Calculated properties

Mg4CdZnO6 (space group P2/m), neutral Mg vacancy defect (site 2 of 2), 24 atoms per supercell, pure elements as reference by DFT (PBEsol) → ΔEf 7.61 eV
WSeTe (space group P6_3mc), neutral Cu interstitial, 24 atoms per supercell, pure elements as reference by PET-OMat-S (machine-learned potential) (remark: doubtful: it includes the strain energy of another functional's geometry) → ΔEf 1.64 eV
NaLaZr2O6 (space group Imm2), neutral antisite La on the Na sublattice, 40 atoms per supercell, pure elements as reference by DFT (r2SCAN) → ΔEf -0.22 eV
Ba3N (space group P-31m), neutral B interstitial, 24-atom supercell, Ba-rich conditions by r2SCAN+D4 (remark: doubtful: it includes the strain energy of another functional's geometry) → ΔEf 0.41 eV
CuCr2S4 (copper thiochromite) (space group I4_1/amd), neutral O interstitial, 28 atoms per supercell, pure elements as reference by vdW-DF-C09 (remark: doubtful: it includes the strain energy of another functional's geometry) → ΔEf -0.29 eV
W2MoC3 (space group P-6m2), neutral W-on-Mo antisite, 24-atom cell, from the pure elements by DFT (r2SCAN) → ΔEf -0.02 eV
B1 zirconium nitride, neutral N self-interstitial, 32-atom supercell, N-rich conditions by DFT-LDA (remark: doubtful: it includes the strain energy of another functional's geometry) → ΔEf 1.90 eV
ordered In0.5Ga0.5As0.75Sb0.25 (space group Pm), neutral antisite Ga on the As sublattice (site 3 of 3), 32 atoms per supercell, pure elements as reference by DFT (PBEsol) (remark: doubtful: it includes the strain energy of another functional's geometry) → ΔEf 1.58 eV
ordered Ge0.5Si0.5O2 (space group P2/c), neutral Ge vacancy defect, 24 atoms per supercell, pure elements as reference by DFT (PBE) → ΔEf 9.81 eV
TiSn3S4Te4 (space group R3m), neutral S vacancy defect (next to 3 Sn), 24 atoms per supercell, pure elements as reference by PET-OMAD-S (machine-learned potential) → ΔEf 1.26 eV
Pt3SSe3Te2 (space group P3m1), neutral Pt vacancy (next to 6 Se), 36-atom cell, from the pure elements by MACE-MPA-0 (machine-learned potential) (remark: doubtful: it includes the strain energy of another functional's geometry) → ΔEf 2.34 eV
Cu2TlTe2 (space group I4/mmm), neutral antisite Tl on the Cu sublattice, 25 atoms per supercell, pure elements as reference by PET-OMAD-S (machine-learned potential) → ΔEf 0.85 eV
ScInO3 (space group R-3), neutral In-on-Sc antisite, 40-atom cell, from the pure elements by DFT (r2SCAN) → ΔEf 5.07 eV
ordered In0.8Ga0.2P0.6As0.4 (space group Cm), neutral antisite In on the P sublattice (site 1 of 3), 30 atoms per supercell, pure elements as reference by MACE-MPA-0 (machine-learned potential) → ΔEf 1.05 eV
YSc2InN4 (space group I-4m2), neutral N interstitial, 32-atom cell, from the pure elements by DFT (PBE) → ΔEf 2.59 eV
InGaAlSb3 (space group P3m1), neutral Sb vacancy defect (next to 3 Ga and 1 In), 24 atoms per supercell, pure elements as reference by DFT (PBE) (remark: doubtful) → ΔEf 2.19 eV
Sn2PtS6 (space group P-3m1), neutral antisite Sn on the Pt sublattice, 36 atoms per supercell, pure elements as reference by PET-OMat-S+D3(BJ) (machine-learned potential) → ΔEf -0.30 eV
ScIn4AlN6 (space group Cm), neutral antisite Al on the In sublattice (site 3 of 4), 36 atoms per supercell, pure elements as reference by MACE-MPA-0 (machine-learned potential) → ΔEf -2.61 eV
TaWSi4 (space group Cmmm), neutral Ta vacancy, 36-atom cell, from the pure elements by PET-OMat-S (machine-learned potential) → ΔEf 3.83 eV
ZrSi5N8 (space group I-4), neutral Si vacancy defect (site 1 of 2), 28 atoms per supercell, pure elements as reference by TPSS (remark: doubtful: it includes the strain energy of another functional's geometry) → ΔEf 7.38 eV
Ag9InSnSb (space group P4mm), neutral Ag vacancy defect (next to 8 Ag and 4 Sb), 24 atoms per supercell, pure elements as reference by MACE-MPA-0 (machine-learned potential) → ΔEf 0.37 eV
TaMoS2Te2 (space group P-6m2), neutral O interstitial, 24 atoms per supercell, pure elements as reference by DFT (PBE) (remark: doubtful: it includes the strain energy of another functional's geometry) → ΔEf -0.30 eV
Ba2ZrSnO6 (space group Fm-3m), neutral antisite Sn on the Zr sublattice, 40 atoms per supercell, pure elements as reference by DFT (PBEsol) (remark: doubtful: it includes the strain energy of another functional's geometry) → ΔEf 5.56 eV
NaH6Al3Se2O14 (space group R-3m), neutral H vacancy defect, 26 atoms per supercell, pure elements as reference by DFT (PBE) (remark: doubtful: it includes the strain energy of another functional's geometry) → ΔEf 2.99 eV
Ge3Si11 (space group Cm), neutral Ge vacancy defect (site 3 of 3), 56-atom supercell, Ge-rich conditions by DFT (PBEsol) → ΔEf 3.36 eV
ZrSe2 (space group Pca21), neutral Se vacancy (3-fold site), 24-atom cell, Se-rich by PET-OMAD-S+D3(BJ) (machine-learned potential) → ΔEf 3.03 eV
GaAl5P6 (space group P1), neutral O interstitial, 48-atom cell, from the pure elements by PBE+D4 (remark: doubtful: it includes the strain energy of another functional's geometry) → ΔEf -1.69 eV
Hg4ZnTe5 (space group Cm), neutral Te vacancy (site 4 of 5), 30-atom cell, from the pure elements by PET-MAD-S 1.6+D3(BJ) (machine-learned potential) → ΔEf 2.21 eV
In2AlAs2Sb (space group P3m1), neutral antisite As on the Sb sublattice, 24 atoms per supercell, pure elements as reference by SevenNet-0+D3(BJ) (machine-learned potential) → ΔEf -0.47 eV
spinel magnesium gallate (space group Fd-3m), neutral Ga vacancy defect, 28 atoms per supercell, pure elements as reference by DFT (PBE) → ΔEf 8.84 eV
LiBaF3 (lithium barium fluoride) (space group Pm-3m), neutral F self-interstitial, 40 atoms per supercell, pure elements as reference by SevenNet-0 (machine-learned potential) → ΔEf 0.46 eV
AgInTe2 (silver indium telluride) (space group R3m), neutral In vacancy defect, 28 atoms per supercell, pure elements as reference by DFT (r2SCAN) (remark: doubtful: it includes the strain energy of another functional's geometry) → ΔEf 1.87 eV